Simulation summary

crystal, symmetry, theory, compression modulus [GPa]
Hg₂GeSiP₄, I4̄, r²SCAN+rVV10, 83